First-principles data

Calculations on rhombohedral RbKI2O6 (space group R3, no. 146) with G0W0 with the Bethe-Salpeter equation (from r2SCAN) yield a calculated optical gap E_opt from G_0W_0 plus the Bethe-Salpeter equation of 5.25 eV, a lowest direct exciton energy (G0W0+BSE) of 5.28 eV and a calculated E_b of the optical-gap exciton of 1.74 eV.